* zirconium nitride iodide (ZrNI) [#15]: r²SCAN, of the electrons alone, at long wavelengths refractive index (RI) 2.358, optical anisotropy Δn 0.527
* Ce1 Hf1 O4 [#4]: r²SCAN, of the electrons alone, at long wavelengths refractive index (RI) 2.445, optical anisotropy Δn 0.044